Crystal & Symmetry & Case & Functional & Volume per atom [A^3/atom] \\
\hline
MnCoPd₂Ni₂ & P2/m & -1.5% uniaxial strain along [010] & r2SCAN meta-GGA & 12.7 \\
ordered ZnTe₀.₄S₀.₂Se₀.₄ & P1 & P1 order with 67% unlike pairs & r2SCAN meta-GGA & 24.2 \\
Al₃Mo₂Cu & P4/mmm & -2% biaxial strain in the (001) plane & HSE06 hybrid DFT & 14.5 \\
MnFe₃PdNi₃ & Imm2 & - & MACE-MPA-0 (machine-learned potential) & 12.2 \\
zinc-blende SiGe & F-43m & - & r2SCAN meta-GGA & 21.3 \\
Sr₂LaWO₆ & C2/m & -0.5% biaxial strain in the (001) plane & r2SCAN meta-GGA & 15.0 \\
Nb8Ru3Cu5 & P4mm & - & MACE-MPA-0 (machine-learned potential) & 15.6 \\
cadmium diarsenide & I4₁22 & +0.8% biaxial strain in the (100) plane & PET-OMAD-S (machine-learned potential) & 24.9 \\
Mg2Hg2S3Se & R3m & - & r2SCAN meta-GGA & 25.2 \\
Na₂MgIBr₃ & Immm & at 1.5 GPa & DFT (PBEsol) & 29.9 \\
HfGaIr₂ & Fm3̄m & - & r2SCAN meta-GGA & 15.7 \\
PdCu₂Si & Amm2 & - & r2SCAN meta-GGA & 12.7 \\
HfAgSi₂ & P4/nmm & - & HSE06 hybrid DFT & 16.7 \\
ScPd₆Sb & P4/mmm & - & r2SCAN meta-GGA & 16.0 \\
Rb₂VBr₅ & I4mm & -2.4% uniaxial strain along [001] & r2SCAN meta-GGA & 36.4 \\
Cs₂PtBi₂ & Cmcm & - & PET-OMat-S (machine-learned potential) & 43.7 \\